Computed values

## additional N atom in a-W64B20N16, single periodic cell, energetically preferred site, surrounded by W at 2.07, 2.08, 2.13, 2.25, 2.32 Å, static energies without ZPE
RPBE on rescaled r2SCAN geometries results
remark: not checked against measurements; a cell of the glass isn't fully settled; a most stable site has a host atom moved to another place, and a lower one may have been missed; a learned potential made the glass
solution energy per atom at the energetically most favourable site, relative to N2(g): -0.63 eV

## a-InGaZnO (In:Ga:Zn = 3:2:1), O atom (neighbours Ga at 1.81 Å (which has 4 O), Zn at 1.94 Å (3 O), In at 2.09 Å (5 O); 2.86 Å from the defect) at an O vacancy (charge 0; the missing O was bonded to 1 Ga and 3 Zn; nearest metals Zn at 1.6 Å, Ga at 1.7 Å, Zn at 2.3 Å, Zn at 2.5 Å and In at 3.2 Å), broadening width 1 eV, energies corrected to reproduce the experimental peak in ZnO
LAK with a full core hole on r2SCAN geometries results
remark: such values missed their lab check; a learned potential made the glass
O K-edge absorption onset at a cross section of 0.25 Mb: 532.16 eV
O K-edge XAS intensity-weighted average energy (IWAE, 528–548 eV): 538.50 eV
E_peak (O K-edge XAS, peak 1 of 3): 534.1 eV
E_peak (O K-edge XAS, 2nd of 3 peaks): 537.5 eV
O K-edge absorption peak energy (3rd of 3 peaks): 544.2 eV

## a-InGaZnO (In:Ga:Zn = 2:1:1), O atom (bonded to 2 In and 1 Zn; to 3 In and 1 Zn without the defect; 3.06 Å from the defect) at an O vacancy (charge +2; the missing O was bonded to 1 In and 2 Ga; nearest metals Ga at 1.7 Å, Ga at 2.2 Å, In at 2.3 Å, Zn at 3.1 Å and In at 3.3 Å)
r2SCAN results
remark: such values missed their lab check; a learned potential made the glass; includes a lasting rearrangement of the glass
¹⁷O QCC (C_Q): 1.73 MHz
EFG asymmetry parameter η: 0.50

## carbon (C) (Fd-3m, #227), N at a substitutional site (N_{C}), total spin moment of 1 μB in the 0 charge state and 0 μB in the -1 charge state
DD-r2SCAN results
remark: such values missed their lab check
spectral width of the emission at T = 0 K (h⁺ capture, initial q = -1): 0.38 eV

## AlH2(CH3)* on Al-terminated NiAl(100)
rev-vdW-DF2 results
remark: this method missed its lab check on binding energies
ΔG of adsorption at 200 °C and a pressure of 10 Pa, harmonic adsorbate model: -1.47 eV
ΔG of adsorption at 300 °C and a pressure of 10 Pa, harmonic adsorbate model: -1.21 eV
ΔG of adsorption at 400 °C and a pressure of 10 Pa, harmonic adsorbate model: -0.96 eV

## α-cristobalite SiO2(101) with a single-silanol surface concentration of 4.9 × 10¹⁴ cm⁻², reaction O-SiH3* + AcOH → O-SiH2(OAc)* + H2 (co-reactant's ligand exchange; following O-H* + SiH3(NiPr2) → O-SiH3* + HNiPr2; the grafted Si is bonded to one O of the surface), in-plane supercell area of 1.63 nm²
transition-state theory on HSE06-D3(BJ)//r2SCAN+rVV10 with a ωB97M-V cluster correction results
remark: r2SCAN+rVV10 missed its lab check on barriers
log10 k for the surface reaction of the adsorbed reactant (k in s⁻¹, 300 °C): 0.5
log10 k for the surface reaction of the adsorbed reactant (k in s⁻¹, 400 °C): 2.1

## surface reaction SiHCl3* → SiHCl2* + Cl* over IrSi(011), Si-terminated, axes b < a < c, with a preadsorbed Ir density of 19.1 per nm², in-plane cell area 1.57 nm²
r2SCAN+rVV10//rev-vdW-DF2 results
remark: the same calculation in rev-vdW-DF2 missed its lab check on clean surfaces' barriers; the surface itself rearranges; the clean surface's value is doubtful; the saddle is mainly another motion than the bond's breaking; it binds differently on the clean surface
change in apparent activation energy relative to the clean surface, both measured from the gas phase: -0.28 eV

## the reaction Ir(acac)3* + O* → Ir(acac)2* + CH3C(O)2CHC(CH3)O* on Ir(100), acac: acetylacetonate
r2SCAN+rVV10//rev-vdW-DF2 results
remark: the same calculation in rev-vdW-DF2 missed its lab check; the saddle is only one stage's, and another may be higher; DFT didn't follow the whole path
transition-state energy relative to the separately adsorbed reactants: 1.55 eV

## clean Ge(111)-(2×2) with adatoms, reaction Si3H8(g) → SiH(SiH3)2* + H* (dissociative adsorption; SiH(SiH3)2 goes to the Ge rest atom and H to the Ge adatom) at an adatom and the nearest rest atom (bare Ge and bare Ge), A = 1.66 nm² per surface cell
HSE06-D3(BJ)//r2SCAN+rVV10 results
remark: not checked against measurements
adsorption energy before reaction (negative if bound): -0.70 eV
reaction energy ΔE, separated reactants → product: -0.70 eV

## a free-standing (110) film of 8 cation layers cut from polar orthorhombic (Pca21) HfO2, polar axis c, with 1 × (O added as a peroxide) on each face per 36 Å² cell
r2SCAN+rVV10 results
remark: not checked against measurements; the k-mesh can miss a band edge
IP (average of both sides): 6.33 eV
electron affinity χ (two-surface average): 3.05 eV
calculated Eg (counting any surface states): 3.28 eV

## single adatom of Mo on the Ta(110) substrate capped with one pseudomorphic Ru layer
RPBE results
remark: not checked against measurements; the adatom is metastable, as it's lower once it enters or rearranges the surface; it may sink or react before it hops; the clean slab's structure differs between functionals; the added element's arrangement is assumed
adatom–substrate atom exchange barrier: 0.567 eV

## carborundum (SiC) (F-43m, #216), C primary knock-on atom (PKA), 184-atom simulation box at 0 K, one trajectory at recoil energy 35.7 eV, 4 bonded Si neighbours, knock-on along [-0.2 -1 -0.57] at 29° to the direction towards one of them, Si atom 1.6 Å forward along the recoil axis and 0.9 Å off it
PBEsol on r2SCAN geometries results
remark: not checked against measurements
trajectory maximum of E_pot − E_pot(perfect crystal): 25.24 eV

## gas-phase ligand exchange Ru(dmpd)2 + AlCl3 → Ru(dmpd)Cl + Al(dmpd)Cl2, dmpd: 2,4-dimethylpentadienyl
transition-state theory with Eckart tunneling on ωB97M-V//ωB97X-D3(BJ) results
remark: not checked against measurements; in ωB97M-V at 300 °C it's limited by the products' separation, so only an upper bound; overstated, as the saddle lies below the reactants
common logarithm of the high-pressure limiting rate coefficient in cm³ molecule⁻¹ s⁻¹ at 100 °C: -26.4
common logarithm of the high-pressure limiting rate coefficient in cm³ molecule⁻¹ s⁻¹ at 200 °C: -22.4
common logarithm of the high-pressure limiting rate coefficient in cm³ molecule⁻¹ s⁻¹ at 300 °C: -19.7
common logarithm of the high-pressure limiting rate coefficient in cm³ molecule⁻¹ s⁻¹ at 400 °C: -17.9

## gaseous Si(SiH3)3, name: tris(silyl)silicon
binary-encounter-Bethe (BEB) theory on G0W0 levels//ωB97X-D3(BJ) results
remark: not checked against measurements
σ_ion (total, electron impact, 70 eV): 18.1 Å²
σ_ion (total, electron impact, 100 eV): 16.5 Å²
σ_ion (total, electron impact, 200 eV): 11.9 Å²
σ_ion (total, electron impact, 500 eV): 6.48 Å²
σ_ion (total, electron impact, 1000 eV): 3.81 Å²

## CuCl2(001) surface, reaction Cu(NH2)* + Cl* + NH3(g) → Cu(NH2)2* + HCl(g) at a top Cu atom (originally bonded to 4 Cl), surface area of 1.67 nm² per cell
r2SCAN+rVV10 results
remark: not checked against measurements; a lower magnetic state may exist; another spin state is close in energy; its electronic state is in doubt
ΔE of ligand uptake: 0.80 eV

## gaseous SiF4(thf), name: tetrafluoro(tetrahydrofuran)silicon
binary-encounter-Bethe (BEB) theory on G0W0 levels//ωB97X-D3(BJ) results
remark: this method missed its lab check
maximum total ionisation cross section by electron impact: 18.4 Å²

## InGaZnO4 (amorphous, surface OH: 6.9 nm⁻²), band of the O-H stretch of OH bonded to Ga and In (one mode per cell) at the reacting site after the step O-H* + AlMe3 → O-AlMe2* + CH4, in-plane cell area of 1.2 nm²
PBEsol results
remark: one small patch, and a learned potential made the glass; the product may have lower forms
mean bond distance of the stretching bonds: 0.974 Å

## Ni2Si (Pnma), dissolved Cr, rich limits set by the pure elements or spontaneous vacancies, ignoring other compounds
r2SCAN results
remark: not checked against measurements
Q_int (equilibrium, Ni-rich, from the most stable site): 4.69 eV
Q_int (equilibrium, Si-rich, from the most stable site): 5.03 eV

## Si0.5Ge0.5(001)-(2×1) at the Si in-plane lattice parameter (ε = −2.0%), otherwise clean, reaction BCl2* → BCl* + Cl* (decomposition of an adsorbed fragment; the group's Cl moves to a surface Si atom that is two bonds from its site, and its B atom bonds to a surface Ge atom that is two bonds from its site) at the two atoms of one dimer (Si-BCl2 and Si-Cl), A = 2.36 nm² per surface cell
rev-vdW-DF2//r2SCAN+rVV10 results
remark: not checked against measurements; one random arrangement of the alloy
E_rxn to the product, at the best site located: 0.07 eV

## O_i near the a-HfO2/a-In2O3 interface, host a-HfO2, depth from interface 1: 3.1 Å, bonded neighbors: 3 Hf at q = 0, 3 Hf at q = -2
r2SCAN results
remark: one site in one model; one charge is only metastable; includes a wider rearrangement of the stack; the defect moves or rebonds away from this site; not converged with the cell's size; its depth differs with its charge; the same calculation in HSE06 missed its lab check
Fermi level above the amorphous In2O3 VBM at which charge states 0 and -1 have equal formation energy: 1.31 eV

## transition state in the aqueous oxidation of the Ge-Ge bond of GeH(GeH3)2-GeH3 (a cluster model of germanium) by ClO⁻, 3 further explicit waters, etchant at 1 mol/L, one-step oxidation; at this point: 2 Ge-O bonds form, Ge-Ge breaks and O-Cl breaks
ωB97M-V/SMD//B3LYP-D4 results
Wiberg bond index of the Ge–Ge bond to the leaving group: 0.72
intrinsic atomic orbital partial charge on the central germanium atom: 0.06 e
IAO atomic charge on the departing Ge atom: 0.45 e
Ge-O Wiberg bond order (forming bond): 0.20

## hexagonal germanium(IV) oxide, substitutional Hf on the Ge site complexed with a H interstitial (Hf_{Ge}–H_{i}), charge +1, C1 symmetry, local vibrational mode: the 3rd highest of 3, mostly of atoms other than the defect's H, in a phonon gap
RPBE at r2SCAN's lattice results
remark: its lab check passed, but had no case like this; may lie within the host's longitudinal optical band
ω_harm: 612 cm-1

## bare Pd(111), C atom (bonded to O and Mo, and to 2 Pd of the surface) of intact adsorbed Mo(CO)6, coverage 0.95 per nm²
PBEsol ΔSCF on r2SCAN+rVV10 geometries results
remark: not checked against measurements; at best metastable, as a reacted form is lower
C 1s core-level shift (work function of the adsorbate-free surface added) with respect to C bound to O and Mo in gaseous molybdenum hexacarbonyl: -2.40 eV

## hydroxyl-terminated α-Al2O3(0001) at a bridging OH coverage of 15.3 nm⁻², intact adsorbed tricarbonyl(1,3-cyclohexadiene)ruthenium, adsorbed at a surface density of 0.73 × 10¹⁴ per cm²
r2SCAN on r2SCAN+rVV10 geometries results
ΔE_vac (adsorbate-covered minus adsorbate-free surface): 0.19 eV